Calculated properties

Within GGA-PBE, Nb4CoSi (P4/mcc) is found to have a volume of 16.0 Å³/atom.

a (110)-oriented B11 ZrAg surface (4.9 Å thin film) was studied in GGA-PBEsol, where its mean density of states in a window of roughly ±0.2 eV centred on E_F equals 1.099 states/eV per atom.

Tantalum-site hafnium in TaNbN2 (Cmc21) (1 of 8 replaced) was studied in vdW-DF-cx (remark: doubtful: it includes the strain energy of another functional's geometry), where its substitution energy equals -0.44 eV.

A two-dimensional structure of InGaS2 (P3m1) (layer count 1) was studied in PBE+D3(BJ) (remark: doubtful), where its conduction band minimum below the vacuum level equals 4.54 eV.

Within GGA-PBE, carbon-site boron in GeSiCSn (P3m1) (25% B-doped) is found to have a lattice parameter a of 3.740 angstrom, a unit-cell edge length c of 6.338 angstrom, a mean separation between the doped site and its nearest neighbour (NN) of 1.980 angstrom and a volumetric strain based on volume per atom of 1.039 %.

Within GGA-PBE, platinum-site gallium in vacancy-ordered double perovskite cesium hexaiodoplatinate(IV) (1 of 4 replaced) (remark: doubtful) is found to have a net spin magnetization integrated over the cell of 0.359 μ_B and a largest on-site spin moment of 0.033 μ_B.

Within GGA-PBEsol, a (110)-oriented TaTiC2 surface (P4/mmm) (6.6 Å thin film) is found to have a work function φ of 3.73 eV.

Within vdW-DF-C09, Li4AlTaO6 (Amm2) is found to have an orientationally averaged effective hole mass (harmonic average) of 2.012 m0.

Within GGA-PBE, tungsten-site niobium in TaW2 (Fmmm) (12.5% Nb doping, in-plane biaxial strain of -1.2%, (001) orientation (pseudocubic {110})) (remark: doubtful: differences from other cells or methods may come from unequal k-meshes, smearings or other settings) is found to have a mean density of states in a window of roughly ±0.4 eV centred on E_F of 0.605 states/eV per atom.

Within GGA-PBEsol, a (100)-oriented HfTiCSi surface (Pmn21) (7.6 Å thin film) is found to have a surface energy γ of 2.04 J/m^2.

a (110)-oriented Fe2CoNi surface (P4/mmm) (6.1 Å thin film) was studied in r²SCAN, where its magnetic moment per atom equals 2.16 Bohr magnetons per atom.

A neutral Zn vacancy in Zn4SO3 (P-43m) (32-atom cell, from the pure elements) was studied in GGA-PBEsol (remark: doubtful: it includes the strain energy of another functional's geometry), where its defect formation enthalpy ΔH_f equals 4.51 eV.